Ba2AsTaO6 (space group P4/mmm, tetragonal) was studied in DFT-r2SCAN, where its mass density equals 7.366 g/cm³, its mean nearest-neighbour distance equals 2.177 Å, its lattice parameter a equals 4.093 Å, its c lattice constant equals 8.433 Å and its ⟨d⟩ from the As site to its 6 NNs equals 2.117 Å.